Q: What does r2SCAN meta-GGA give for a neutral Y-on-Ni antisite in YNiP (P63/mmc) (36-atom cell) (remark: doubtful: the average over energy may be far from the value at the Fermi level itself, and can even change the other way)?
A: The density of states N(E) averaged over approximately E$_{F}$ ± 0.4 eV is 0.455 states/eV per atom.